At the scalar-relativistic MP2 level, an isolated system of one neutral magnesium atom and one neutral hafnium atom (lowest electronic state found, relative to the separated-atom limit) (remark: not checked against measurements) shows an interaction potential at an internuclear distance of 0.6 Å of 677.5 eV, an interaction potential at an internuclear distance of 0.7 Å of 390.3 eV and an interaction potential at an internuclear distance of 0.8 Å of 241.0 eV. At the scalar-relativistic Hartree-Fock level, an isolated system of one neutral fluorine atom and one neutral cesium atom (lowest electronic state found, relative to the separated-atom limit) (remark: not checked against measurements) shows an interaction potential at an internuclear distance of 1.8 Å of -0.537 eV and an interaction potential at an internuclear distance of 2 Å of -2.339 eV. According to scalar-relativistic ωB97M-V, an isolated pair of neutral N and Ti atoms (lowest electronic state found, relative to the separate atoms) (remark: not checked against measurements) has an interaction potential at an internuclear distance of 0.1 Å of 11203.4 eV, an interaction potential at an internuclear distance of 0.125 Å of 7850.5 eV, an interaction potential at an internuclear distance of 0.15 Å of 5769.7 eV, an interaction potential at an internuclear distance of 0.2 Å of 3368.7 eV, an interaction potential at an internuclear distance of 0.25 Å of 2101.5 eV and an interaction potential at an internuclear distance of 0.3 Å of 1387.2 eV. According to scalar-relativistic ωB97M-V, an isolated system of one neutral zinc atom and one neutral germanium atom (lowest electronic state found, relative to the separated-atom limit) (remark: not checked against measurements) has an interaction potential at an internuclear distance of 0.6 Å of 837.0 eV, an interaction potential at an internuclear distance of 0.7 Å of 484.7 eV, an interaction potential at an internuclear distance of 0.8 Å of 291.4 eV, an interaction potential at an internuclear distance of 0.9 Å of 172.1 eV, an interaction potential at an internuclear distance of 1 Å of 102.6 eV and an interaction potential at an internuclear distance of 1.1 Å of 63.27 eV. At the scalar-relativistic PBE0 level, an isolated system of one neutral silicon atom and one neutral tungsten atom (lowest electronic state found, relative to the separated-atom limit) (remark: not checked against measurements; lacks spin-orbit coupling, which matters here) shows an interaction potential at an internuclear distance of 1.5 Å of 10.93 eV, an interaction potential at an internuclear distance of 1.6 Å of 5.853 eV, an interaction potential at an internuclear distance of 1.8 Å of 0.265 eV, an interaction potential at an internuclear distance of 2 Å of -1.935 eV and an interaction potential at an internuclear distance of 2.2 Å of -2.726 eV. At the scalar-relativistic LDA level, an isolated system of one neutral sulfur atom and one neutral iodine atom (lowest electronic state found, relative to the separated-atom limit) (remark: not checked against measurements) shows an interaction potential at an internuclear distance of 0.6 Å of 908.6 eV, an interaction potential at an internuclear distance of 0.7 Å of 546.1 eV, an interaction potential at an internuclear distance of 0.8 Å of 340.9 eV, an interaction potential at an internuclear distance of 0.9 Å of 223.4 eV, an interaction potential at an internuclear distance of 1 Å of 150.4 eV and an interaction potential at an internuclear distance of 1.1 Å of 102.1 eV. At the scalar-relativistic Hartree-Fock level, an isolated system of one neutral strontium atom and one neutral cadmium atom (lowest electronic state found, relative to the separated-atom limit) (remark: not checked against measurements) shows an interaction potential at an internuclear distance of 0.7 Å of 925.0 eV, an interaction potential at an internuclear distance of 0.8 Å of 561.1 eV, an interaction potential at an internuclear distance of 0.9 Å of 342.7 eV, an interaction potential at an internuclear distance of 1 Å of 216.0 eV, an interaction potential at an internuclear distance of 1.1 Å of 141.1 eV and an interaction potential at an internuclear distance of 1.2 Å of 95.02 eV. At the scalar-relativistic MP2 level, an isolated system of one neutral aluminum atom and one neutral rubidium atom (lowest electronic state found, relative to the separated-atom limit) (remark: not checked against measurements) shows an interaction potential at an internuclear distance of 0.25 Å of 5682.0 eV, an interaction potential at an internuclear distance of 0.3 Å of 3701.5 eV, an interaction potential at an internuclear distance of 0.35 Å of 2527.4 eV, an interaction potential at an internuclear distance of 0.4 Å of 1804.4 eV, an interaction potential at an internuclear distance of 0.45 Å of 1336.0 eV and an interaction potential at an internuclear distance of 0.5 Å of 1008.5 eV.